Simulation summary

Compound  Symmetry  Case  Functional  Mean ε_trans [%]
AlAsO4  I-4  -1% [001] uniaxial strain  PBEsol  0.392
CuAu-ordered GaAlN2  -  -3% [001] uniaxial strain  PBE  1.065
Pb2TiSnO6  P4mm  +1% [001] uniaxial strain  PBEsol  -0.300
Li2MgZrO4  I-4m2  -0.8% uniaxial strain along [001]  r2SCAN  0.136
CdSnS3  R3m  +3% [1-100] uniaxial strain  PBE+D3(BJ)  -1.006
BaNi2AsSb  I4mm  +3% [001] uniaxial strain  PBEsol  -0.891
CuAu-ordered GaAlAs2  -  -1% [001] uniaxial strain  LDA  0.331
In2Ga2As3Sb  R3m  -0.75% [0001] uniaxial strain  PBEsol  0.175
ScVBr6  P-31m  +1% [1-100] uniaxial strain  rVV10  -0.169
Mg2SnSiN4  I-4  +0.8% [001] uniaxial strain  PBE  -0.309
RuNiAl2  P4/mmm  +1.2% [001] uniaxial strain  LDA  -0.349
Sc2O3  P-3m1  +2.4% [11-20] uniaxial strain  PBEsol  -0.993
h-BN  P63/mmc  -3% [1-100] uniaxial strain  rev-vdW-DF2  0.252
hexagonal NiSb  -  -1% [0001] uniaxial strain  r2SCAN  0.287
VSnSe2S2  P3m1  -4.5% [1-100] uniaxial strain  PBE+D3(BJ)  1.481
MoHfP2  P-3m1  +1.2% uniaxial strain along [11-20]  PBE  -0.301